| Compound | Symmetry | Method | Result |
|---|---|---|---|
| InScLa2O6 | P21/c, monoclinic | r²SCAN | one-dimensional r.m.s. amplitude of vibration of lanthanum atoms at 298 K 0.074 Å; one-dimensional r.m.s. amplitude of vibration of scandium atoms at 298 K 0.064 Å; one-dimensional r.m.s. amplitude of vibration of indium atoms at 298 K 0.061 Å; one-dimensional r.m.s. amplitude of vibration of oxygen atoms at 298 K 0.087 Å |
| WHfSrO6 | P-31c, trigonal | r²SCAN | one-dimensional r.m.s. amplitude of vibration of strontium atoms at 298 K 0.097 Å; one-dimensional r.m.s. amplitude of vibration of hafnium atoms at 298 K 0.086 Å; one-dimensional r.m.s. amplitude of vibration of tungsten atoms at 298 K 0.078 Å; one-dimensional r.m.s. amplitude of vibration of oxygen atoms at 298 K 0.097 Å |